Relaxed structures from a DFT study of SiH4 adsorbed on Si-terminated tetragonal WSi2(112) precovered with 6.4 Br per nm²

They can include metastable forms and reference structures, such as a clean host or a free molecule. Learned potentials proposed many of the starting structures, and made any amorphous part.

A slab (Br8H4Si61W24), relaxed in rev-vdW-DF2 with the first 48 atoms held:
97
Lattice="12.8777 0 0 -3.2607 9.6582 0 0 0 27.5" pbc="T T F"
Si 3.079 3.092 6
Si 9.518 3.092 6
Si -0.154 6.311 6
Si 6.285 6.311 6
Si 3.051 9.531 6
Si 9.49 9.531 6
Si 5.51 2.3 6.67
Si 11.949 2.3 6.67
Si 2.276 5.519 6.67
Si 8.715 5.519 6.67
Si -0.957 8.739 6.67
Si 5.482 8.739 6.67
W 1.479 1.485 7.322
W 7.918 1.485 7.322
W 4.685 4.705 7.322
W 11.124 4.705 7.322
W 1.451 7.924 7.322
W 7.89 7.924 7.322
Si 3.887 0.671 7.973
Si 10.326 0.671 7.973
Si 0.654 3.89 7.973
Si 7.093 3.89 7.973
Si 3.86 7.109 7.973
Si 10.299 7.109 7.973
Si 3.085 3.098 8.643
Si 9.524 3.098 8.643
Si -0.148 6.317 8.643
Si 6.29 6.317 8.643
Si 3.057 9.537 8.643
Si 9.496 9.537 8.643
W 5.493 2.283 9.294
W 11.932 2.283 9.294
W 2.26 5.503 9.294
W 8.699 5.503 9.294
W -0.973 8.722 9.294
W 5.465 8.722 9.294
Si 1.462 1.468 9.946
Si 7.901 1.468 9.946
Si 4.668 4.688 9.946
Si 11.107 4.688 9.946
Si 1.435 7.907 9.946
Si 7.874 7.907 9.946
Si 3.893 0.676 10.616
Si 10.332 0.676 10.616
Si 0.66 3.896 10.616
Si 7.099 3.896 10.616
Si 3.866 7.115 10.616
Si 10.304 7.115 10.616
W 3.085 3.077 11.284
W 9.504 3.091 11.268
W -0.14 6.321 11.261
W 6.287 6.299 11.278
W 3.04 9.54 11.258
W 9.506 9.533 11.252
Si 5.435 2.346 11.901
Si 11.969 2.291 11.864
Si 2.295 5.522 11.893
Si 8.699 5.504 11.88
Si -0.96 8.736 11.882
Si 5.444 8.735 11.907
Si 8.056 1.419 12.607
Si 1.462 7.944 12.627
Si 1.462 1.447 12.759
Si 4.69 4.693 12.835
Si 11.105 4.676 12.771
Si 7.883 7.89 12.765
W 10.4 0.683 13.134
W 0.648 3.91 13.113
W 10.315 7.109 13.117
W 7.153 3.944 13.242
W 3.867 7.146 13.196
W 3.901 0.606 13.272
Si -0.162 6.261 13.846
Si 9.57 3.031 13.869
Si 2.947 3.301 13.868
Si 6.282 6.275 13.881
Si 9.492 9.473 13.856
Si 6.219 1.556 14.018
Si 12.054 2.32 14.481
Si 8.997 5.462 14.487
Si 2.211 5.64 14.542
Si -0.937 8.584 14.502
Si 5.837 8.606 14.5
Si 2.71 8.951 14.571
Br 3.365 1.859 15.662
Br 6.642 3.089 15.795
Br 12.053 2.282 16.74
Br 9.039 5.47 16.744
Br -1.225 8.486 16.748
Br 6.105 8.771 16.736
Br 1.998 5.279 16.776
H 5.294 5.696 16.831
Br 2.438 8.942 16.818
Si 5.227 5.561 18.316
H 4.769 4.179 18.653
H 6.585 5.778 18.892
H 4.278 6.56 18.877

A slab (Br8H4Si61W24), relaxed in rev-vdW-DF2 with the first 48 atoms held:
97
Lattice="12.8777 0 0 -3.2607 9.6582 0 0 0 27.5" pbc="T T F"
Si 3.079 3.092 6
Si 9.518 3.092 6
Si -0.154 6.311 6
Si 6.285 6.311 6
Si 3.051 9.531 6
Si 9.49 9.531 6
Si 5.51 2.3 6.67
Si 11.949 2.3 6.67
Si 2.276 5.519 6.67
Si 8.715 5.519 6.67
Si -0.957 8.739 6.67
Si 5.482 8.739 6.67
W 1.479 1.485 7.322
W 7.918 1.485 7.322
W 4.685 4.705 7.322
W 11.124 4.705 7.322
W 1.451 7.924 7.322
W 7.89 7.924 7.322
Si 3.887 0.671 7.973
Si 10.326 0.671 7.973
Si 0.654 3.89 7.973
Si 7.093 3.89 7.973
Si 3.86 7.109 7.973
Si 10.299 7.109 7.973
Si 3.085 3.098 8.643
Si 9.524 3.098 8.643
Si -0.148 6.317 8.643
Si 6.29 6.317 8.643
Si 3.057 9.537 8.643
Si 9.496 9.537 8.643
W 5.493 2.283 9.294
W 11.932 2.283 9.294
W 2.26 5.503 9.294
W 8.699 5.503 9.294
W -0.973 8.722 9.294
W 5.465 8.722 9.294
Si 1.462 1.468 9.946
Si 7.901 1.468 9.946
Si 4.668 4.688 9.946
Si 11.107 4.688 9.946
Si 1.435 7.907 9.946
Si 7.874 7.907 9.946
Si 3.893 0.676 10.616
Si 10.332 0.676 10.616
Si 0.66 3.896 10.616
Si 7.099 3.896 10.616
Si 3.866 7.115 10.616
Si 10.304 7.115 10.616
W 3.085 3.077 11.283
W 9.504 3.091 11.268
W -0.14 6.321 11.261
W 6.287 6.299 11.278
W 3.04 9.54 11.258
W 9.506 9.533 11.252
Si 5.435 2.346 11.901
Si 11.969 2.291 11.864
Si 2.295 5.522 11.894
Si 8.699 5.504 11.88
Si -0.96 8.736 11.882
Si 5.445 8.735 11.907
Si 8.056 1.419 12.608
Si 1.462 7.944 12.626
Si 1.461 1.447 12.759
Si 4.689 4.693 12.834
Si 11.105 4.676 12.771
Si 7.883 7.889 12.766
W 10.4 0.683 13.134
W 0.649 3.91 13.113
W 10.315 7.109 13.117
W 7.153 3.944 13.241
W 3.868 7.146 13.196
W 3.901 0.606 13.272
Si -0.161 6.261 13.846
Si 9.569 3.032 13.869
Si 2.948 3.3 13.869
Si 6.282 6.275 13.88
Si 9.492 9.473 13.856
Si 6.219 1.557 14.018
Si 12.052 2.322 14.482
Si 8.995 5.463 14.487
Si 2.213 5.639 14.543
Si -0.937 8.584 14.502
Si 5.838 8.607 14.501
Si 2.709 8.951 14.571
Br 3.363 1.858 15.663
Br 6.638 3.091 15.794
Br 12.053 2.283 16.74
Br 9.038 5.47 16.743
Br -1.224 8.485 16.748
Br 6.105 8.769 16.738
Br 2.003 5.281 16.777
Br 2.439 8.943 16.819
H 5.305 5.689 16.85
Si 5.236 5.547 18.334
H 4.776 4.166 18.666
H 6.595 5.759 18.913
H 4.29 6.547 18.902

A slab (Br8H4Si61W24), relaxed in rev-vdW-DF2 with the first 48 atoms held:
97
Lattice="12.8777 0 0 -3.2607 9.6582 0 0 0 27.5" pbc="T T F"
Si 3.079 3.092 6
Si 9.518 3.092 6
Si -0.154 6.311 6
Si 6.285 6.311 6
Si 3.051 9.531 6
Si 9.49 9.531 6
Si 5.51 2.3 6.67
Si 11.949 2.3 6.67
Si 2.276 5.519 6.67
Si 8.715 5.519 6.67
Si -0.957 8.739 6.67
Si 5.482 8.739 6.67
W 1.479 1.485 7.322
W 7.918 1.485 7.322
W 4.685 4.705 7.322
W 11.124 4.705 7.322
W 1.451 7.924 7.322
W 7.89 7.924 7.322
Si 3.887 0.671 7.973
Si 10.326 0.671 7.973
Si 0.654 3.89 7.973
Si 7.093 3.89 7.973
Si 3.86 7.109 7.973
Si 10.299 7.109 7.973
Si 3.085 3.098 8.643
Si 9.524 3.098 8.643
Si -0.148 6.317 8.643
Si 6.29 6.317 8.643
Si 3.057 9.537 8.643
Si 9.496 9.537 8.643
W 5.493 2.283 9.294
W 11.932 2.283 9.294
W 2.26 5.503 9.294
W 8.699 5.503 9.294
W -0.973 8.722 9.294
W 5.465 8.722 9.294
Si 1.462 1.468 9.946
Si 7.901 1.468 9.946
Si 4.668 4.688 9.946
Si 11.107 4.688 9.946
Si 1.435 7.907 9.946
Si 7.874 7.907 9.946
Si 3.893 0.676 10.616
Si 10.332 0.676 10.616
Si 0.66 3.896 10.616
Si 7.099 3.896 10.616
Si 3.866 7.115 10.616
Si 10.304 7.115 10.616
W 3.084 3.077 11.277
W 9.504 3.09 11.273
W -0.139 6.321 11.264
W 6.288 6.3 11.263
W 3.04 9.541 11.259
W 9.504 9.533 11.253
Si 5.436 2.344 11.897
Si 11.967 2.291 11.868
Si 2.294 5.521 11.891
Si 8.702 5.504 11.878
Si -0.961 8.735 11.884
Si 5.449 8.737 11.908
Si 8.051 1.419 12.619
Si 1.465 7.944 12.631
Si 1.458 1.442 12.758
Si 4.68 4.691 12.821
Si 11.107 4.675 12.781
Si 7.883 7.889 12.763
W 10.397 0.682 13.145
W 0.656 3.909 13.118
W 10.314 7.108 13.118
W 7.147 3.951 13.233
W 3.874 7.148 13.186
W 3.899 0.608 13.274
Si 6.279 6.276 13.847
Si 9.566 3.031 13.881
Si 2.957 3.266 13.864
Si -0.147 6.252 13.853
Si 9.495 9.466 13.86
Si 6.203 1.581 14.028
Si 12.078 2.299 14.483
Si 8.985 5.464 14.487
Si 2.285 5.603 14.538
Si -0.912 8.554 14.502
Si 5.857 8.587 14.515
Si 2.726 8.964 14.564
Br 3.326 1.825 15.673
Br 6.528 3.185 15.775
Br -0.756 2.266 16.741
Br 8.984 5.494 16.747
Br -1.202 8.445 16.748
Br 2.284 5.293 16.783
Br 6.1 8.443 16.757
Br 2.459 8.981 16.815
H 8.968 1.997 17.635
H 6.913 2.072 18.935
Si 8.402 2.024 19.011
H 8.896 3.234 19.729
H 8.82 0.8 19.751

A slab (Br8H4Si61W24), relaxed in rev-vdW-DF2 with the first 48 atoms held:
97
Lattice="12.8777 0 0 -3.2607 9.6582 0 0 0 27.5" pbc="T T F"
Si 3.079 3.092 6
Si 9.518 3.092 6
Si -0.154 6.311 6
Si 6.285 6.311 6
Si 3.051 9.531 6
Si 9.49 9.531 6
Si 5.51 2.3 6.67
Si 11.949 2.3 6.67
Si 2.276 5.519 6.67
Si 8.715 5.519 6.67
Si -0.957 8.739 6.67
Si 5.482 8.739 6.67
W 1.479 1.485 7.322
W 7.918 1.485 7.322
W 4.685 4.705 7.322
W 11.124 4.705 7.322
W 1.451 7.924 7.322
W 7.89 7.924 7.322
Si 3.887 0.671 7.973
Si 10.326 0.671 7.973
Si 0.654 3.89 7.973
Si 7.093 3.89 7.973
Si 3.86 7.109 7.973
Si 10.299 7.109 7.973
Si 3.085 3.098 8.643
Si 9.524 3.098 8.643
Si -0.148 6.317 8.643
Si 6.29 6.317 8.643
Si 3.057 9.537 8.643
Si 9.496 9.537 8.643
W 5.493 2.283 9.294
W 11.932 2.283 9.294
W 2.26 5.503 9.294
W 8.699 5.503 9.294
W -0.973 8.722 9.294
W 5.465 8.722 9.294
Si 1.462 1.468 9.946
Si 7.901 1.468 9.946
Si 4.668 4.688 9.946
Si 11.107 4.688 9.946
Si 1.435 7.907 9.946
Si 7.874 7.907 9.946
Si 3.893 0.676 10.616
Si 10.332 0.676 10.616
Si 0.66 3.896 10.616
Si 7.099 3.896 10.616
Si 3.866 7.115 10.616
Si 10.304 7.115 10.616
W 3.085 3.077 11.278
W 9.504 3.091 11.272
W -0.139 6.321 11.265
W 6.288 6.3 11.268
W 3.04 9.541 11.258
W 9.504 9.533 11.252
Si 5.436 2.344 11.899
Si 11.968 2.291 11.868
Si 2.294 5.522 11.891
Si 8.701 5.504 11.878
Si -0.961 8.735 11.883
Si 5.448 8.737 11.908
Si 8.052 1.419 12.616
Si 1.464 7.944 12.628
Si 1.458 1.443 12.757
Si 4.684 4.692 12.826
Si 11.106 4.677 12.779
Si 7.883 7.89 12.763
W 10.398 0.683 13.142
W 0.653 3.91 13.118
W 10.314 7.109 13.118
W 7.149 3.949 13.237
W 3.872 7.149 13.187
W 3.9 0.607 13.269
Si 9.566 3.033 13.876
Si 2.954 3.278 13.86
Si -0.149 6.256 13.855
Si 6.28 6.278 13.856
Si 9.494 9.47 13.859
Si 6.208 1.577 14.029
Si 12.063 2.312 14.484
Si 8.983 5.468 14.488
Si 2.272 5.612 14.539
Si -0.921 8.566 14.501
Si 5.846 8.596 14.513
Si 2.717 8.962 14.564
Br 3.34 1.834 15.656
Br 6.57 3.152 15.792
Br 12.076 2.279 16.744
Br 8.986 5.494 16.747
Br -1.22 8.473 16.748
Br 2.276 5.289 16.786
Br 6.072 8.534 16.759
Br 2.43 8.973 16.813
H 4.942 2.818 18.532
H 2.666 1.986 18.744
Si 3.79 2.651 19.465
H 3.349 3.988 19.949
H 4.208 1.807 20.619
